Compound & Functional & Reaction entropy ΔSr (298 K, 1 bar) [J/(mol K)] & Vibrational zero-point term in ΔrH [kJ mol⁻¹] \\
\hline
PtCl2(CO)2 + CH3OH → Pt(CH3O)Cl(CO)2 + HCl (gas-phase protonolysis) & ωB97X-D3(BJ) & -21.1 & -9.3 \\